Calculated properties

compound; space group; system; theory; remark; result
intermetallic Nb₂RuCu; Fm3̄m; -; PET-OMat-S (machine-learned potential); -; formation enthalpy 0.07 eV/atom
intermetallic Ti₃Co₂Cu; P4/mmm; biaxially strained by -1.5% in the (001) plane; GGA-PBEsol; without LO-TO splitting; highest optical phonon frequency at Γ 275 cm^-1
intermetallic Ni₄Mg₃In₅; P4̄3m; -; HISS; -; average volume per atom 19.0 Å³ per atom
intermetallic PtPd₂Al; P4/mmm; -; GGA-PBEsol; -; average volume per atom 14.3 Å³ per atom
lithium silver sulfide (LiAgS); Pmn2₁; -; r2SCAN+D3(BJ); -; "ε∞ (isotropic average) 5.647; mean long-wavelength refractive index 2.376"
barium oxide (BaO₂); Cmcm; -; DD-r2SCANH; -; calculated Eg 5.88 eV
AlGa₃S₄Te₂; Cm; -; GGA-PBEsol; doubtful; mh* (harmonic average over directions) 0.583 mₑ
BeOsSn; I4mm; -; TM; -; average volume per atom 14.2 Å³ per atom
YHBr₂; P6₃/mmc; -; HSE06+D3; without LO-TO splitting; highest optical phonon frequency at Γ 1131 cm^-1
Fr2Ag3Au3S4; P-1; -; r2SCAN meta-GGA; -; K0 12 GPa
InAl3AsSb3; Cm; -; GGA-PBEsol; -; wavenumber of the lowest-lying optical phonon at the Brillouin zone centre (negative if imaginary) 36.06 cm^-1
intermetallic Zr₂ScFe₃Pt₆; C2/m; -; GGA-PBEsol; -; average volume per atom 15.0 Å³ per atom
intermetallic W₂IrNi; P4/mmm; fixed W₂IrRh cell; HSE06 hybrid DFT; -; "average DOS within approximately ±0.2 eV of the Fermi level 0.533 states/eV per atom; mean Fermi velocity ⟨vF⟩ 6.221 10⁵ m/s"
LuScB₂O₆; R3̄; -; CAM-B3LYP; without LO-TO splitting; highest optical phonon frequency at Γ 1267 cm^-1
Ag2TiSeTe2; Cmc21; -; HSE06 hybrid DFT; -; formation enthalpy -0.49 eV/atom
Al₄InP₄Sb; I4̄; -; GGA-PBEsol; -; average volume per atom 22.9 Å³ per atom
PbHgS2; Pmn21; at 1 GPa; HSE06 hybrid DFT; -; calculated Eg 0.69 eV
La₂Ti₂GeO₉; C2/m; -; GGA-PBEsol; -; average volume per atom 12.6 Å³ per atom
calcium zirconium oxide (Ca₄Zr₃O₁₀); I4/mmm; -; r2SCAN+rVV10; -; average electron effective mass 0.55 mₑ
Hf2ZrRh; P4/mmm; -; HSE06 hybrid DFT; -; average DOS within approximately ±0.2 eV of the Fermi level 0.641 states/eV per atom
lutetium molybdenum nitride (LuMoN₃); Ama2; -; GGA-PBEsol; -; formation enthalpy -0.94 eV/atom
intermetallic LaY₂In; P4/mmm; -; MACE-MPA-0 (machine-learned potential); -; formation enthalpy -0.26 eV/atom
GaAlSb2; P3m1; +2% uniaxial strain along [0001], other dimensions held; HSE06 hybrid DFT; -; calculated Eg 0.76 eV
intermetallic SrHfIrAl; F4̄3m; -; BEEF-vdW; -; K0 107 GPa
BaCdSe₂O₆; R3̄; -; SevenNet-0+D3(BJ) (machine-learned potential); -; "VRH shear modulus G 19.39 GPa; modulus of elasticity (Hill average) 52.26 GPa; C11 105.6 GPa; C12 57.96 GPa; C13 43.67 GPa; C33 55.12 GPa"
Cd4SSe3; Pmn21; at 4.5 GPa; PET-OMAD-S (machine-learned potential); -; wavenumber of the lowest-lying optical phonon at the Brillouin zone centre (negative if imaginary) 17.81 cm^-1
cadmium indium oxide (Cd₃In₂O₆); R3m; fixed Mg₃In₂O₆ cell; HSE06 hybrid DFT; -; calculated Eg 1.63 eV
intermetallic CoNi; R3̄m; -; HSE06 hybrid DFT; -; calculated Eg 0.00 eV
mercury bromide (HgBr); I4/mmm; fixed HgCl cell; HSE06+D3; -; calculated minimum direct band gap 3.479 eV
Y6Ag3AuIn2; I4mm; -; optB86b-vdW; -; average DOS within approximately ±0.4 eV of the Fermi level 0.813 states/eV per atom
intermetallic ScNbFe₄; F4̄3m; -; r2SCAN meta-GGA; -; "crystal density 7.107 g/cm3; average nearest-neighbor distance 2.602 Å; unit cell dimension a 6.963 Å; Fe-site bond length averaged over the 6 nearest neighbours 2.462 Å"
intermetallic Ta₄Nb₃; I4/mmm; -; r2SCAN meta-GGA; -; wavenumber of the lowest-lying optical phonon at the Brillouin zone centre (negative if imaginary) 42.63 cm^-1